Computed values

| formula | symmetry | system | method | remark | result |
|---|---|---|---|---|---|
| monoclinic zirconia | - | Ti_Zr–Hf_Zr pair | HSE06 | the host may rearrange around Ti_Zr(+2) | pair binding energy (Fermi level at the host's own trapped hole's level, isolated defects minus complex) -0.15 eV |
| monoclinic Ba2GeAs2 (0 1 0) surface | P21/c | Ba termination above Ba and 2 As | r2SCAN+rVV10 | - | mean of the two principal surface stresses (tension positive) 0.4 N/m |
| BaGeTeO6 | P-6c2 | interstitial H | r2SCAN with HSE06 band edges | further charges may be stable | no-phonon line energy for hole trapping by the defect in charge state -1 3.96 eV; relaxation energy for hole capture in charge state -1 1.28 eV; avg. phonon energy (h⁺ capture at q = -1) 53 meV; lower-bound Huang-Rhys factor for capture of a hole by the defect with charge -1 24.0; classical activation energy for non-radiative capture of a hole by the defect with charge -1 1.40 eV; PL band maximum ħω_max for radiative capture of a VBM hole in charge state -1 2.68 eV |
| Ag2CdZn3Ga2S8 | P1 | (010) surface, ending in Zn2S over S, from the bulk band edges | r²SCAN | - | electron affinity 4.29 eV |